Calculated properties

Crystal & Space group & Case & Theory & E$_{surf}$ [J m⁻²] \\
\hline
TiMo(110) & Pm-3m & 11.1 Å slab & EAM (force field) & 1.7 \\